Simulation summary

formula; space group; method; result
InZn₃Si; P3; r2SCAN; "theoretical density 6.13 g/cm3; E_compound − E_competing phases 78 meV atom⁻¹; cohesive energy per atom 2.22 eV atom⁻¹; density of states at the Fermi level 0.24 per eV per atom"
Fe₃CoK₃O₈; P1; HSE06; magnetic moment 0.00 Bohr magnetons per atom
Mo₂Nb₃C; P4/nmm; r2SCAN; magnetic moment 0.00 Bohr magnetons per atom
Gd4O5; Pbca; r2SCAN; enthalpy of formation -3.40 eV atom⁻¹